Computed values

SiMe3F adsorbed on bare Ir(111), not dissociated, surface concentration 0.98E14 cm-2
functional: r2SCAN+rVV10
net charge of the adsorbed species by Bader partitioning: -0.02 e
work function shift upon adsorption: -0.88 eV

a-Hf₂Si₂O₅N₂, reaction Hf-N + HF → Hf-F + H-N of one molecule with one Hf-N bond, in the cleavage product of one 2.21 Å bond selected for a low-lying TS, attacked Hf originally coordinated to 3 O and 4 N, departing N to 2 Si and 2 Hf at 94°, 94° and 142° relative to that bond
functional: r2SCAN+rVV10
remark: a learned potential made the glass; other bonds change too; the molecule splits at another bond first; the attacked bond doesn't fully break
d(Hf–N) between the attacked and leaving atoms: 2.36 Å
Hf–F distance (attacked atom to the molecule's F): 2.22 Å
distance of the transferred hydrogen atom from the molecule's fluorine atom: 2.25 Å
distance d(N–H) between the leaving and transferred atoms: 1.03 Å